DFT results

NaLiRaSnS4 (No. 82) by GGA-PBEsol (remark: doubtful) → hole effective mass (harmonic mean over directions) 0.792 m0
Ge6SiC (No. 156) by r²SCAN → calculated band gap Eg 0.0 eV
NaAgMnH6 (No. 216) by rSCAN (remark: doubtful: it includes the strain energy of another functional's geometry) → formation energy from the elements 0.1 eV atom⁻¹
Ti2PtNiSi2 (No. 160), +2.4% [11-20] uniaxial strain by LAK → V/N 16 Å³ per atom